Computed values

crystal, space group, system, method, remark, result
"Hf(NEtMe)4 adsorbed on Si(100)-(2×1), with one Cl on each dimer atom", -, "coverage 0.42 per nm², intact", r2SCAN+rVV10, "the gap nearly closes, so it's sensitive to the cell and method", Bader net charge on the adsorbed molecule or its fragments 0.03 e; adsorption-induced vacuum level shift -0.05 eV
"TiN(111), with a full layer of O in the places of the next N, and H on one O in three", -, "reaction Mo(cht)(CO)3 → Mo(cht)(CO)2* + CO (Mo(cht)(CO)3 = tricarbonyl(cycloheptatriene)molybdenum), 0.93 nm² cell, gas at 10 Pa", transition-state theory on r2SCAN+rVV10, this method missed its lab check on sticking probabilities; a higher saddle may lie on the way, "log10 of the net turnover frequency in s⁻¹ at 150 °C, neglecting competing reactions -10.0; log10 of the net turnover frequency in s⁻¹ at 250 °C, neglecting competing reactions -8.4; log10 of the net turnover frequency in s⁻¹ at 350 °C, neglecting competing reactions -7.3; log10 of the net turnover frequency in s⁻¹ at 450 °C, neglecting competing reactions -6.5"
the Σ3 (111)[1-10] symmetric tilt grain boundary in rock-salt TiC, -, -, r2SCAN meta-GGA, -, "radius of the largest interstitial hole, to the nearest nucleus 1.87 Å"
amorphous In-Ga oxide (In:Ga = 1:5), -, "Ga atom (bonded to 4 O; 2.64 Å from the defect) at an O vacancy holding two H (charge +2; as one H on metal and a hydroxyl; the missing O was bonded to 3 Ga; nearest metals Ga at 2.0 Å, Ga at 2.2 Å, Ga at 2.6 Å, Ga at 3.2 Å and Ga at 3.4 Å)", r2SCAN meta-GGA, "not checked against measurements; a learned potential made the glass; without the cell's charged background, about 0.2 eV higher per unit of positive charge; with the core hole its sign may differ", initial-state Ga 1s core-level binding energy shift relative to the Ga average in the defect-free film 0.18 eV; initial-state gallium 1s core-electron binding energy minus that of the same atom without the defect 0.26 eV
SiCl2OC(CH3)(CHC(CH3)(O)) adsorbed on Si-terminated MnP-type RhSi(011) (axes b < a < c), -, -, RPBE//rev-vdW-DF2, "the same calculation in rev-vdW-DF2 missed its lab check; some starts fell apart, so it may be short-lived", "ΔE_form against gas-phase CH4, H2O, SiH4, HCl and H2 3.76 eV"
amorphous Si3N4 with 4.3 NH2 and 4.3 NH per nm², -, "reaction N-H* + HfCp2Cl2 → N-Hf(C5H5)2Cl* + HCl (HfCp2Cl2 = dichlorobis(cyclopentadienyl)hafnium) at a full inhibitor layer of acetic acid (bound by AcOH + NH2* → C2H3O2* + NH3; 4.3 per nm²), 1.16 nm² cell", r2SCAN+rVV10, not checked against measurements; a spectator ligand has slipped on or left its metal; its edge-sharing tetrahedra may be unusually reactive; one patch of a glass that a learned potential made; the slab has a lower form, "ΔE, separated reactants → adsorbed products 2.53 eV"
"aqueous conversion of [Zr(HPO4)(OH)2(H2O)3] (pentagonal bipyramidal, singlet, ligand bound by 2 phosphoryl O, protonated at phosphoryl O) to [Zr(HPO4)(OH)2(H2O)3] (octahedral, singlet, ligand bound by 1 phosphoryl O, protonated at phosphoryl O)", -, "ligand, in any protonation state: phosphate", PBE0-D3(BJ)/SMD//B3LYP-D4 with no outer waters, not checked against measurements, ΔG°(25 °C) 1.9 kJ/mol
P-doped amorphous SiO2 (PSG) with eight Si atoms for every P atom (simulation cell Si32P4O74), -, "reaction P-O + H2O → P-OH + H-O of one molecule with one P-O bond, at one 1.59 Å bond picked as typical, with the attacked P bonded to 4 O, and the leaving O to 2 P at an angle of 133° to the bond, at the transition state", r2SCAN+rVV10, the glass is a bond-switching model; the highest of 2 saddles; the H passes by way of another atom; a higher saddle may lie on the way, "wavenumber of the imaginary mode with the remaining glass immobilised 869 cm-1; P–O distance (attacked atom to leaving atom) 2.58 Å; P–O distance (attacked atom to the molecule's O) 1.56 Å; O–H distance (O from the molecule, H the transferred atom) 2.44 Å; distance of the transferred hydrogen atom from the leaving oxygen atom 1.35 Å"
HCOOH adsorbed on bare anatase TiO2(101), -, "coverage 0.86 per nm², intact", r2SCAN+rVV10, -, adsorption energy (negative if bound) -1.27 eV
Mo(NH2)(PF3)3 adsorbed on Mo/N-terminated β-Mo2N(001), -, -, RPBE//rev-vdW-DF2, the same calculation in rev-vdW-DF2 missed its lab check, "energy of formation from Mo(s), HF(g), PH3(g), NH3(g) and H2(g) -5.16 eV"
cyclo[CCH(O)CH2CH2CCHCH2CH](ads) on Ir(111), -, -, optB88-vdW//rev-vdW-DF2, the same calculation in rev-vdW-DF2 missed its lab check, "reaction energy to form it from the gases H2O, CH4 and H2 6.71 eV"
low-density a-InGaZnO4 model with ρ = 4.75 g·cm⁻³, -, "Ga atom (bonded to 5 O; 3.46 Å from the defect) at an O vacancy holding one H (charge -1; as H on metal; the missing O was bonded to 1 Ga and 3 Zn; nearest metals Ga at 1.7 Å, Zn at 1.8 Å, Zn at 2.1 Å, Ga at 3.7 Å and In at 3.7 Å)", r2SCAN meta-GGA, "such values missed their lab check; a learned potential made the glass; it may ionize in a larger cell; metals trap two of the electrons, and in HSE06 such forms are almost never as stable as charge +1", C_Q(⁷¹Ga) -9.6 MHz; asymmetry parameter η of the electric field gradient tensor 0.62
gaseous MoCpH2, -, name: (cyclopentadienyl)dihydridomolybdenum, B2GP-PLYP-D3(BJ)//ωB97X-D3(BJ), -, ΔEel(quartet → doublet) 0.12 eV
CHCHCHCHCHO* → CHCHCHCHCO* + H* on Co(0001), -, -, rev-vdW-DF2, -, "TS C···H distance (bond cleavage) 1.61 Å; magnitude of the imaginary vibrational wavenumber at the saddle point, slab kept rigid 749 cm-1; Bader charge on the adsorbate in the transition state (net) -1.28 e; E_ZPE(TS) − E_ZPE(IS) -0.12 eV"
α-cristobalite SiO2(101) with 4.9 single silanols per nm², -, "C atom (in C12H34HfN4; bonded to 3 H and N; C-N 1.45 Å) of reacted Hf(NEtMe)4 (turned into C12H34HfN4 (with H2 from the slab, on O)), coverage 0.61 per nm²", PBEsol ΔSCF on r2SCAN+rVV10 geometries, "its lab check passed, but had no case like this; other products may be lower", "C 1s core-level binding energy (CLBE, from the surface's pre-adsorption vacuum level, aligned to one measured peak) 292.03 eV"
"ZrO2 in the tetragonal P42/nmc structure with Cr replacing 6.25% of the cations, charge-balanced by vacancies on 1.56% of the O sites", -, "stress-free, one quasi-random Zr30Cr2O63 cell", HSE06 hybrid DFT, "the same calculation in r2SCAN+rVV10 missed its lab check; the tetragonal cell is distorted, and is tetragonal only on average", "average clamped static dielectric constant 42.3; smallest eigenvalue of the static εr tensor at zero strain change 19.6; median principal value of the static relative permittivity tensor, constant strain 49.4; largest principal static dielectric constant at fixed strain 57.9"
free-standing (100) slab of antipolar orthorhombic (Pbca) ZrO2 with 6 cation layers, -, "indexed on a 10.1 × 5.3 × 5.1 Å cell, with 2 HF taken up on each face per 27 Å² cell", one-shot HSE06 on r2SCAN+rVV10 orbitals and geometries, not checked against measurements; sensitive to the arrangement of H; the k-mesh can miss a band edge, ionization energy averaged over both surfaces 8.80 eV; average electron affinity (EA) of the top and bottom surfaces 3.10 eV; calculated band-gap energy (counting any surface states) 5.7 eV
tellurium impurity at the CSL Σ9 (221)[1-10] symmetric tilt boundary in fcc silver, -, "most stable site, one solute atom per 0.76 nm²", r2SCAN meta-GGA, -, shortest Te-Ag distance from the solute 2.80 Å; Q_Bader(Te solute) -0.21 e; Te solute Voronoi volume 19.8 Å³
electron-attachment-induced cleavage of vapor-phase OCH3 into neutral HCHO and the atomic hydrogen anion, -, parent molecule: methoxy radical, r2SCAN-D4//ωB97X-D3(BJ), not checked against measurements, reaction threshold energy from thermochemistry at 0 K 0.45 eV
cyclo[CH(SiCl2)CHCHCHCH] adsorbed on Si-terminated ZrSi2(021) (axes c < a < b), -, -, optB88-vdW//rev-vdW-DF2, the same calculation in rev-vdW-DF2 missed its lab check, "formation energy relative to HCl(g), SiH4(g), CH4(g) and H2(g) 2.81 eV"
"hydroxylated α-Al2O3(0001), with 15.3 bridging OH per nm²", -, "Ga atom (bonded to 3 Cl, and to O of the surface) of intact adsorbed GaCl3, coverage 0.73 per nm²", PBEsol ΔSCF on r2SCAN+rVV10 geometries, "its lab check passed, but had no case like this; its calibration, in a metal, may not carry over", "Ga 2p3/2 core-level binding energy (CLBE, from the surface's pre-adsorption vacuum level, aligned to one measured peak) 1122.98 eV"
SiH3CH3* dissociation into CH3* and SiH3* on the Ni/Si-terminated NiSi(111) surface, -, -, r2SCAN+rVV10//rev-vdW-DF2, not checked against measurements, reaction energy with each species adsorbed separately -1.39 eV
zinc-blende InP, F-43m, "Si on P's site, with the pure elements as reservoirs", r2SCAN+rVV10 with HSE06 band edges, not checked against measurements, ΔHf (EF = E_VBM + Eg/2) 1.76 eV; equilibrium charge state for a mid-gap Fermi level -1 e
Al2SiO5 in non-crystalline form, -, "reaction Al-O + H2O → Al-OH + H-O of one molecule with one Al-O bond, at one 1.87 Å bond picked as typical, with the attacked Al bonded to 5 O, and the leaving O to 4 Al at angles of 84°, 123° and 138° to the bond", r2SCAN on r2SCAN+rVV10 geometries, the same calculation in r2SCAN+rVV10 missed its lab check on reaction energies; a learned potential made the glass; other bonds change too; the search is unsure in glasses with a metal, "reaction energy ΔE referenced to the isolated molecule and the bare glass, negative if favorable 0.82 eV"
the aqueous equilibrium [Co(H2O)6]³⁺ + H3SiO4⁻ ⇌ [Co(H3SiO4)(H2O)5]²⁺ + H2O, -, "ligand, in any protonation state: silicate", LC-ωPBE-D3(BJ)/SMD//B3LYP-D4 with no outer waters, the same calculation in ωB97M-V/SMD missed its lab check; the method's mean absolute error on like measurements is 8.8 log units, binding constant expressed as log10 K at 25 °C 21.2
tetragonal (P42/nmc) ZrO2 with Y on 12.5% of the cation sites and Nb on 12.5% of the cation sites, -, "stress-free, one quasi-random Zr24Y4Nb4O64 cell", DFT-LDA, the same calculation in r2SCAN+rVV10 missed its lab check, energy above the polar orthorhombic phase (Pca2_1) -27.8 meV per formula unit
carbon (C), "Fd-3m, cubic", "B on a lattice site, neutral, 1 unpaired electron, 1e20 defects/cm³", r2SCAN + T-matrix and Boltzmann transport, "this method missed its lab check; leaves out scattering by the defect's spin or reorientation; the change in the bonds probably reaches beyond the atoms calculated; rough, as its electronic state depends on the k-points; the force constants are rough; sensitive to a small gap between the defect's levels", mean phonon-defect scattering rate τ⁻¹ at a frequency of 4 THz 0.18 ns⁻¹; mean phonon-defect scattering rate τ⁻¹ at a frequency of 6 THz 0.81 ns⁻¹; mean phonon-defect scattering rate τ⁻¹ at a frequency of 8 THz 2.3 ns⁻¹; mean phonon-defect scattering rate τ⁻¹ at a frequency of 12 THz 11 ns⁻¹; mean phonon-defect scattering rate τ⁻¹ at a frequency of 16 THz 58 ns⁻¹; mean phonon-defect scattering rate τ⁻¹ at a frequency of 24 THz 45 ns⁻¹
4H-SiC, P63mc, "Mn on Si's site, 4H polytype, charge -1, spin 2, on the quasi-cubic site of Si, about Cs symmetry, nucleus: Si with 4 C at 1.83 to 1.90 Å, 3.09 Å from the atom with the most spin, mean of 2 alike, the higher in isotropic coupling's size of 2 such", HSE06 hybrid DFT, the isotropic part lacks core polarization, smallest-magnitude principal value of the ²⁹Si hyperfine tensor -7.29 MHz; ²⁹Si principal hyperfine coupling constant (intermediate in magnitude) -7.74 MHz; largest-magnitude principal component of A(²⁹Si) -9.44 MHz
Al7GaN8, "Cm, monoclinic", "Si interstitial defect, an ordered alloy, with the pure elements as reservoirs", rev-vdW-DF2 with HSE06 band edges, a lower state may be missing; an unsure finite-size correction; not checked against measurements, ΔHf (EF = E_VBM + Eg/2) 7.44 eV; equilibrium charge state for a mid-gap Fermi level 2 e
gaseous Nb(NtBu), -, name: (tert-butylimido)niobium, CCSD(T)//ωB97X-D3(BJ), not checked against measurements, IP_vert 6.46 eV; adiabatic ionization energy 6.47 eV
unimolecular decomposition of SiCl(NH2)2(g) to Si(NH2)2(g) and Cl(g), -, -, ωB97M-V//ωB97X-D3(BJ), not checked against measurements, bond dissociation energy (BDE) at 0 K 2.63 eV
amorphous HfO2 with 6.7 OH per nm², -, "reaction O-H* + SiMe3Cl → O-SiMe3* + HCl (SiMe3Cl = chlorotrimethylsilane), 1.19 nm² cell", rev-vdW-DF2//r2SCAN+rVV10, r2SCAN+rVV10 missed its lab check on barriers; a lower path may exist; one patch of a glass that a learned potential made, energy barrier with respect to the adsorbed state 0.93 eV; saddle-point energy relative to the isolated reactants 0.22 eV